Simulation summary

formula & space group & case & theory & result \\
\hline
LaAlF6 & Fm-3m & - & HSE06 & calculated band gap 9.27 eV \\
Li3CN5 & Cm & - & r2SCAN & density 1.49 g/cm³; cohesive energy 4.49 eV/atom \\
LiSiAsTe & Pca2_1 & - & HSE06 & calculated band gap 1.99 eV \\
TlGe3SbTe5 & R3m & - & HSEsol & net moment 0.00 μB/atom \\
CdRbFr2F5 & P4/mmm & - & r2SCAN & volume 22.7 Å³/atom \\
VBr2Cl & Fddd & bands: r2scan & r2SCAN & width W of the frontier d bands 0.73 eV; strongest hopping in the frontier d bands 0.142 eV; spread of the frontier d orbitals' levels 0.10 eV \\
Lu2RuTe2 & I-42d & - & r2SCAN & shear modulus 36 GPa; Young's modulus 95 GPa \\
PbThF6 & Pmn21 & - & r2SCAN+rVV10 & volume 14.5 Å³/atom \\
SrLiP & P6_3/mmc & - & the RPA on formation and cohesion (on PBEsol's orbitals) & formation energy by the RPA -1.12 eV per atom; cohesive energy by the RPA 3.23 eV per atom \\
rocksalt HfB & Fm-3m & - & PBE & net moment 0.00 μB/atom \\
Co2SrTeO6 & P-31c & - & r2SCAN+U & largest atomic moment 2.58 μB; magnetisation 0.00 T; lead of parallel spins over the best other order -2 meV per magnetic atom \\
BaSi5PN9 & Cm & - & r2SCAN & energy of formation -1.24 eV/atom \\
W3Cr & Pm-3n & - & PBE & energy of formation 0.11 eV/atom \\
AlAgTlF5 & Amm2 & - & r2SCAN & calculated band gap 3.54 eV \\
PdCoKF6 & P1 & - & r2SCAN+U & calculated band gap 0.79 eV \\
RbNa5As2 & Immm & - & HSEsol & net moment 0.00 μB/atom \\